Calculated properties

HSE06+D3 predicts that H2HgNCl in Pmma has a lowest q = 0 optical phonon frequency ν_opt (minus sign if imaginary) of 39.04 cm-1.
PBEsol predicts that GaAl3BP5 in R3m (+2% biaxial strain in the (0001) plane, other dimensions held) (remark: doubtful) has an average high-frequency dielectric constant of 9.650 and a direction-averaged n(0) of 3.106.
HSE06 predicts that Ru2HfGe in Fm-3m has a computed band gap of 0.53 eV.
PBEsol gives GaZrHf in P63/mmc a (ρλ)_ab of 14.78 10⁻¹⁶ Ω m², a ρλ product along [001] of 6.441 10⁻¹⁶ Ω m², a VRH Poisson's ratio of 0.284, a longitudinal wave velocity of the polycrystalline aggregate of 4.530 km/s, a transverse sound velocity vt of the polycrystalline aggregate of 2.488 km/s and an elastic-constant Debye temperature TD of 309.4 K.